Computed values

BiSrO2I in #63, biaxially strained by -1% in the (010) plane / DFT-PBEsol / low-frequency dielectric constant: 13.0